Calculated properties

Within r2SCAN+rVV10, Pm-3m NdHg(111) on P-3m1 ZrS2(0001) is found to have a d_min (film–substrate) of 2.71 Å and a potential step due to the interface dipole of -2.77 eV. Within r2SCAN+rVV10, Fd-3m LaRh2(100) on I4mm BaSrTi2O6(110) [perovskite (100)] is found to have a d_min (film–substrate) of 2.09 Å and a potential step due to the interface dipole of -0.19 eV. Within r2SCAN+rVV10, Pm-3m YMg(110) on P4mm PbTiO3(100) is found to have a d_min (film–substrate) of 2.02 Å and a potential step due to the interface dipole of 0.10 eV. Hf2Si(001)/RbHgF3(100) was studied in r2SCAN+rVV10, where its d_min (film–substrate) equals 2.04 Å and its potential step due to the interface dipole equals 0.45 eV.